Calculated properties

At the HSE06 hybrid DFT level, the (110) facet of Mg4Se3S (Pmn2_1) (outermost layer MgS, subsurface MgSe, from the bulk band edges) shows an EA of 2.93 eV.
According to r2SCAN meta-GGA, the (10-11) surface of corundum-type In2O3 (R-3c) (ending in O over In, from the bulk band edges) has an EA of 5.44 eV. Experimentally, In2O3 (Ia-3) has an electron affinity of 4.5 eV.